PBE run on LaYTa2O8 (#3) finished: distance from oxygen to the closest atom in its first coordination shell = 1.884 Å, longest O–neighbour distance in the first coordination sphere = 2.192 Å
SevenNet-0 (machine-learned potential) run on Pb2Si2CGe3 (#6) (remark: without LO-TO splitting) finished: highest-frequency Γ mode without LO–TO splitting = 665 cm^-1